Computed values

B at the Σ5 (210)[001] symmetric tilt grain boundary in fcc Ir, one solute atom per 0.83 nm² by DFT (PBEsol) (remark: the same calculation in r2SCAN missed its lab check) => segregation energy at the most stable site, relative to an interstitial site in bulk Ir (negative = favorable segregation) -1.90 eV